orthorhombic InPd$_{2}$ (Pnma) by PBEsol+DMFT -> largest lasting moment of a d shell in the paramagnet 0.016 μB, largest instantaneous moment of a d shell 0.669 μB, mass enhancement of the quasiparticles 1.024
tetragonal Li$_{2}$BF$_{5}$ (I4$_{1}$/amd), V$_{F}$[0] (4-fold site), 32-atom supercell, referenced to the pure elements by r2SCAN-L (remark: doubtful: it includes the strain energy of another functional's geometry) -> formation energy 7.07 eV